Calculated properties

Formula  Symmetry  System  Functional  Average DOS within approximately ±0.4 eV of the Fermi level [states/eV per atom]
W2S3Se  P-6m2  on the lattice of Zr2S3Se  optB88-vdW  0.172
Nb2CrN3  P-6m2  -  PBEsol  0.445